{"compound": "Nb5Se4(101) surface", "space_group": "#87", "system": "9.7 Å slab", "method": "r²SCAN", "mean nearest-neighbor separation [Å]": 2.611, "distance between the top and bottom atomic planes of the slab [Å]": 8.529, "closest atom–atom distance [Å]": 2.499}
{"compound": "Mg2Al4Ti2SO11", "space_group": "P1", "system": "middle pair", "method": "GGA-PBEsol", "remark": "doubtful: the cells may differ in a second way, such as a distortion that only some of them made, so their differences needn't come from the stated change", "calculated widest DOS gap near the Fermi level E_F [eV]": 2.792, "calculated energy gap between occupied and unoccupied states [eV]": 2.792}
{"compound": "V3Mn2Al2", "space_group": "#166", "method": "PBEsol+DMFT", "long-time d-shell moment in the paramagnet (maximum over sites) [Bohr magnetons]": 0.952, "largest equal-time local magnetic moment of any d shell [Bohr magnetons]": 2.245}
{"compound": "CaAl4", "space_group": "#139", "method": "r²SCAN", "electronic density of states near the Fermi level (within about 0.2 eV) [states/eV per atom]": 0.269}
{"compound": "YCu3P2", "space_group": "#2", "method": "r²SCAN", "remark": "doubtful: this method may have relaxed the cell to another structure than the given one", "electronic density of states near the Fermi level (within about 0.4 eV) [states/eV per atom]": 0.155}
{"compound": "Ir7Pt", "space_group": "Fm-3m", "method": "HSE", "electronic density of states near the Fermi level (within about 0.4 eV) [states/eV per atom]": 0.855}
{"compound": "MgCuP", "space_group": "P63/mmc", "method": "PET-MAD-S 1.6 (machine-learned potential)", "compression modulus [GPa]": 89}
{"compound": "InGa2AlAs4", "space_group": "#38", "system": "aluminum-site zinc, 1 out of 4", "method": "AM05", "remark": "doubtful: it includes the strain energy of another functional's geometry", "energy of substitution [eV]": 1.1}
{"compound": "Ta2NbNi3Al6", "space_group": "#8", "method": "vdW-DF2", "electronic density of states near the Fermi level (within about 0.4 eV) [states/eV per atom]": 0.641}
{"compound": "YSc2O4", "space_group": "#63", "method": "HSEsol", "electronic density of states near the Fermi level (within about 0.4 eV) [states/eV per atom]": 0.123}
{"compound": "Y2PdAu3Ga4", "space_group": "#115", "method": "optPBE-vdW", "electronic density of states near the Fermi level (within about 0.4 eV) [states/eV per atom]": 0.483}
{"compound": "TlNbOF4", "space_group": "#5", "method": "GGA-PBEsol", "lowest zone-centre optic mode frequency (negative when imaginary) [cm^-1]": 21.22}